DFT results

Crystal; Space group; experiment; Method; Bulk modulus B0 [GPa]
simple cubic Bi; Pm-3m; Bi (R-3m): bulk modulus 30.973 GPa (298 K, isothermal); PBE; 47
Ni2OS; R-3m; -; PET-OMat-S (machine-learned potential); 130